Calculations on TaIr (space group Pmma, No. 51) with TASK (remark: not checked against measurements; the lattice has imaginary phonons at 295 K in one or more functionals) yield a (ρ₀λ)_a, constant mean free path of 12.2 ×10⁻¹⁶ Ω m², a ρλ along the b axis at constant λ of 6.59 ×10⁻¹⁶ Ω m², a ρ₀λ product along c (constant mean free path approximation) of 9.99 ×10⁻¹⁶ Ω m² and a ρλ averaged over directions at constant λ of 8.98 ×10⁻¹⁶ Ω m².

With GGA-PBEsol, we obtain for Ni2AuSn4 (space group R-3m) (remark: not checked against measurements) a (ρ₀λ)_a, constant mean free path of 10.1 ×10⁻¹⁶ Ω m², a ρ₀λ product along c (constant mean free path approximation) of 21.3 ×10⁻¹⁶ Ω m² and a ρλ averaged over directions at constant λ of 12.3 ×10⁻¹⁶ Ω m².